Within revPBE+D3(BJ), the (110) surface plane of indium(III) nitride (space group F-43m) (8.8 Å thin film) is found to have an IP of 5.06 eV.
Within LDA, a two-dimensional (2D) nanosheet of lead selenite (space group P21/m) (number of layers: 2) is found to have a cleavage energy of 1.13 J m⁻².
Within PBEsol, a two-dimensional (2D) nanosheet of MnPTe3 is found to have a N(E) within ~0.4 eV of EF of 0.462 states/eV per atom, a spin polarization near the Fermi level of 34.41 % and a maximum site-projected spin moment of 3.879 Bohr magnetons.
Within r²SCAN+rVV10, Zr2TiN3 (space group I4/mmm) (remark: doubtful: it includes the strain energy of another functional's geometry) is found to have an enthalpy of formation of -2.02 eV per atom.